We ran r2SCAN+rVV10 on P6₃/mmc Cr₂AlC(0001) on P4₁2₁2 SiO₂(101) and found that its shortest interatomic distance across the interface is 2.03 Å and its dipole-induced potential shift at the interface is -2.02 eV. When P3̄m1 Sb₂Te(0001) on Fm3̄m VN(100) is calculated with r2SCAN+rVV10, the ideal work of separation (W_sep) is 0.544 J/m2, the shortest interatomic distance across the interface is 2.95 Å and the contact potential difference Φ(Sb₂Te) − Φ(VN) is 0.445 eV. When Fm-3m NiSi2(111) on Fd-3m C(100), fit 4 is calculated with r2SCAN+rVV10, the shortest interatomic distance across the interface is 1.85 Å. We ran r2SCAN+rVV10 with HSE06 band edges on the F4̄3m CdTe(110)/P4/nmm BiOBr(001) heterojunction and found that its VBM of CdTe relative to BiOBr is 2.28 eV and its CBM of CdTe relative to BiOBr is 0.779 eV. When Fm-3m Ag(100) on Fm-3m Ba2MgWO6(100) is calculated with r2SCAN+rVV10 with HSE06 band edges (remark: this method failed a lab check: a barrier's change between two metals on one substrate), the ΦBn is 0.525 eV and the ΦBp is 3.76 eV. When 4H SiC(11-20) on Cm AlGa3N4(010) [wurtzite (11-20)] is calculated with r2SCAN+rVV10, the ideal work of separation (W_sep) is 4.45 J/m2, the shortest interatomic distance across the interface is 1.79 Å and the dipole-induced potential shift at the interface is 1.23 eV. When rhombohedral AlGeTe₃ (space group R3̄, No. 148) is calculated with r2SCAN+rVV10, without spin-orbit coupling, over all directions, the electron effective mass m* is 0.32 mₑ. When P63/mmc Cr2AlC(0001) on P-3m1 Mg3Nb6O11(11-20) is calculated with r2SCAN+rVV10, the shortest interatomic distance across the interface is 1.92 Å and the dipole-induced potential shift at the interface is 1.30 eV.